First-principles data

HfGe [Pnma], no spin | DFT (r2SCAN) | formation energy -0.69 eV per atom
PtGe2 (platinum digermanide) [Pnnm, no. 58] | r2SCAN+rVV10 | formation energy -0.33 eV per atom
Ce2Nd2O7 [Fd-3m, no. 227] | r2SCAN+rVV10 | formation energy -3.66 eV per atom
BiMg2O4 [C2/m, no. 12] | DFT (r2SCAN) | formation energy -2.05 eV per atom
HfNi2ZnAl4 [I4/mmm, no. 139] | DFT (r2SCAN) | formation energy -0.53 eV per atom
Ba7Ru16VO48 [P31m, no. 157] | DFT (r2SCAN) | formation energy -1.61 eV per atom
Y3Fe4Al2 [P-1] | DFT (r2SCAN) | formation energy -0.17 eV per atom
SrBiO2Cl [Cmcm, no. 63] | r2SCAN+rVV10 | formation energy -2.29 eV per atom